Computed values

1. Ge₂BiSbTe₂Se₃ (space group Cm, monoclinic): DFT-LDA (remark: doubtful: it includes the strain energy of another functional's geometry) energy of mixing from Ge2BiSbTe5 and Ge2BiSbSe5 in the Cm structure 3.650 meV/atom